| crystal | system | functional | remark | mean electron affinity χ of the two faces, referenced to the bulk conduction band minimum [eV] |
|---|---|---|---|---|
| vacuum-separated ZrO$_2$ (001) slab containing 4 cation layers and constructed from the monoclinic structure (space group P21/c) | exchange of one O for 2 F on both faces, 2 per face per 27 Å² cell | r2SCAN+rVV10 | not checked against measurements; the k-mesh can miss a band edge | 5.21 |